Calculated properties

At the r²SCAN+rVV10 level, CaI$_2$PbSe$_2$Tl$_2$ (space group No. 160) shows an E$_f$ of -1.14 eV per atom.

According to PET-MAD-S 1.6 (machine-learned potential), AsBaP (space group No. 11) has an E$_f$ of -0.92 eV per atom.